DFT results

Within MS-B86bl, Ti₃Ir₂NiZnAl₂ (Amm2) is found to have a heat of formation of -0.73 eV per atom. Tl₂ThSnS₄ (P2/m) was studied in HISS+SOC, where its theoretical direct band gap equals 1.698 eV.